formula, space group, case, method, remark, result
gas-phase ion-pair formation e⁻ + Cu(acac)(NMe3) → Cu(acac)⁻ + NMe3⁺ + e⁻, -, acac: acetylacetonato, ωB97M-V//ωB97X-D3(BJ), not checked against measurements, thermochemical threshold energy at 0 K 8.70 eV
MgZnSe2, P-4m2, "interstitial N, an ordered alloy", DD-RSH-CAM, a lower state may be missing; this method missed its lab check, lowest stable charge -1 e
Ir(111) with a quarter monolayer of O adsorbed at fcc hollows in a (2×2) pattern, -, "Cl atom (bonded to Ir of the surface) of reacted MoCl5 (split into Cl4Mo (on Ir and O) and Cl (on Ir)), at a coverage of 0.98/nm²", PBEsol ΔSCF on r2SCAN+rVV10 geometries, "its lab check passed, but had no case like this; other products may be lower", "core-level Cl 2p3/2 binding energy (from the Fermi level, calibrated to one measured line) 197.00 eV"
amorphous ternary oxide containing gallium and zinc in a mole ratio of 1 to 2, -, "Zn atom (with a share of the trapped electrons; neighbours O at 1.93, 2.02 and 2.17 Å; nearest metal Zn at 2.43 Å; 1.61 Å from the defect) at an O vacancy with one H 2.6 Å away (charge -1; as H on metal; the missing O was bonded to 4 Zn; the metals nearest to the vacant site are Zn at 1.5 Å, Zn at 1.6 Å, Zn at 1.8 Å, Zn at 2.1 Å and Zn at 3.5 Å)", r2SCAN meta-GGA, "such values missed their lab check; a learned potential made the glass; metals trap two of the electrons, and in HSE06 such forms are almost never as stable as charge +1", quadrupole coupling C_Q of ⁶⁷Zn 27.8 MHz; field-gradient asymmetry η 0.54
amorphous InGaZnO4 with 6.9 OH per nm², -, "C atom (in C2H7OSn; bonded to 3 H and Sn; one of 2 alike) of the adsorbed product of the step O-SnMe3* + H2O → O-SnMe2(OH)* + CH4 (earlier: SnMe4 binds at O-H and loses Me as CH4), coverage 0.86 per nm²", r2SCAN ΔSCF on r2SCAN+rVV10 geometries, "not checked against measurements; one small patch, and a learned potential made the glass; the surface is metastable, as it has a lower form; the product may have lower forms", core-level C 1s binding-energy shift (relative to C bonded to 3 H and Sn in gaseous SnMe4) -0.16 eV; initial-state part of the C 1s shift (relative to C bonded to 3 H and Sn in gaseous SnMe4) 0.93 eV; final-state (screening) part of the C 1s shift (relative to C bonded to 3 H and Sn in gaseous SnMe4) -1.09 eV
4H-SiC, P63mc, "Sc on Si's site next to vanadium (V, which isn't a vacancy) on Si's site, 4H polytype, charge +1, spin 1/2, on the quasi-cubic site of Si and the quasi-cubic site of Si, about C1 symmetry, nucleus: V with 4 C at 1.83 to 1.93 Å, part of the defect, 5.13 Å from the atom with the most spin", PBEsol on HSE06 geometries, transition-metal guests' couplings missed their lab check, isotropic ⁵¹V hyperfine coupling a 2.73 MHz; axial ⁵¹V hyperfine coupling b (A∥ = a + 2b) -0.26 MHz
GaF3(01-12) at its sixfold site, -, "reaction GaBr* + F* + SiBr4(g) → GaBr2* + SiFBr3(g) at a top Ga atom (originally bonded to 6 F), 2.01 nm² cell", HSE06-D3(BJ)//r2SCAN+rVV10, not checked against measurements; a state may be metastable, reaction energy of the ligand's uptake -0.50 eV
O-vacancy center near the interface of a nitrided SiO2 gate dielectric on polar-oriented 4H-SiC, -, "0.4 Å into the amorphous SiO2 from interface 1, the Si face, (0001), of 4H-SiC against nitrided SiO2, total charge 0, reaction: Si-Si + HCl → Si-Cl + H-Si", r2SCAN+rVV10, one path at one site in one model; may include a change elsewhere in the stack; not checked against measurements, forward barrier 0.72 eV; reverse barrier 1.77 eV; reaction energy (final less initial state) -1.05 eV
amorphous In-Zn oxide (In:Zn = 1:3), -, "O atom (bonded to 2 In and 2 Zn; 2.58 Å from the defect) at an O vacancy holding one H (charge -1; as H on metal; the missing O was bonded to 2 In and 2 Zn; nearest metals Zn at 1.9 Å, In at 1.9 Å, Zn at 2.1 Å, In at 2.4 Å and Zn at 2.7 Å)", HSE06 on r2SCAN geometries, "such values missed their lab check; a learned potential made the glass; it may ionize in a larger cell; metals trap two of the electrons, and in HSE06 such forms are almost never as stable as charge +1", quadrupole coupling C_Q of ¹⁷O 3.75 MHz
a vacancy of O at the head-to-tail 90° domain wall on (011) in polar orthorhombic (Pca21) Hf0.5Zr0.5O2, -, "a twin that exchanges b and c, by the operation (a,c,b), cations ordered in planes that alternate along a, charge 0, defect at (0.25, 0.75, 0.75) of the non-polar parent's cell, 3-fold O site, one defect per 75 Å² of wall, wall moving with oxygen staying in its cation tetrahedron", HSE06 on r2SCAN+rVV10 geometries, not checked against measurements, barrier for the same area of wall without the defect 0.041 eV
reaction [TiO(C2H4NO2)(OH)3(H2O)]²⁻ + C2H5NO2 ⇌ [TiO(C2H4NO2)2(OH)2]²⁻ + 2 H2O in aqueous solution, -, "ligand, in any protonation state: glycinate", ωB97M-V/C-PCM//B3LYP-D4 with no outer waters, "not checked against measurements, and ωB97M-V/SMD's mean absolute error on binding constants is 9.3 log units", log10 of the equilibrium constant at 25 °C 12.2
amorphous TiSi2O6, -, "one CO2 molecule, at one cell's lowest site, centred 2.92 Å from the nearest atom of the undisturbed glass, closest contact O to O 2.80 Å, at rest", r2SCAN+rVV10, "a learned potential made the glass; for the intact gas, which may also react with the glass", Bader charge of the molecule -0.02 e; longest bond length in the molecule 1.172 Å; largest displacement of an atom of the glass 0.10 Å; strain energy of the glass 0.02 eV